Simulation summary

Within r²SCAN+rVV10, one H$_{2}$S molecule on free-standing graphene with a six-atom pore (one ring) (remark: r2SCAN+rVV10 missed its lab check on the few such cases measured; the molecule can also react with the sheet) is found to have an adsorption energy (in its physisorption well, negative if bound) of -0.274 eV.

Within r²SCAN+rVV10, the reaction InCH3(g) → InCH3* (adsorption of a growth species) on clean InP(110) (1.47 nm² cell) (remark: not checked against measurements) is found to have an adsorption energy (negative if bound) of -1.97 eV.

Within RPBE//r²SCAN+rVV10, the reaction As4(g) → As4* (adsorption of a growth species) on bare (110) face of GaP (cell area 1.25 nm²) (remark: not checked against measurements) is found to have an adsorption energy (negative if bound) of 0.19 eV.